{"compound": "FePSe", "space_group": "P2₁/c, monoclinic", "system": "+0.75% strain applied along the [001] axis", "method": "B1WC", "theoretical E_gap [eV]": 1.23}
{"compound": "Ba₅Ga₅Al", "space_group": "P-6m2, hexagonal", "method": "N12", "theoretical E_gap [eV]": 0.00}
{"compound": "CIF₃", "space_group": "Cmc2₁, orthorhombic", "method": "GLLB-SC", "theoretical E_gap [eV]": 5.57}
{"compound": "HgGaF₅", "space_group": "Immm, orthorhombic", "method": "HSE", "theoretical E_gap [eV]": 4.01}
{"compound": "Na₂Li₂TiS₂O₂", "space_group": "C2/m, monoclinic", "method": "r²SCAN", "theoretical E_gap [eV]": 0.38}
{"compound": "Sn₃As₂Se₆", "space_group": "P-31m, trigonal", "system": "using the Sn₃Sb₂Se₆ cell parameters", "method": "HSE", "theoretical E_gap [eV]": 0.00}
{"compound": "NbMo₃SSe₇", "space_group": "P3m1, trigonal", "system": "under biaxial strain of +1.6% in the (0001) plane, other dimensions fixed", "method": "HSE", "theoretical E_gap [eV]": 0.00}
{"compound": "MgCd5Se6", "space_group": "P-62m", "system": "on the lattice of Ca5MgSe6", "method": "r²SCAN", "theoretical E_gap [eV]": 0.25}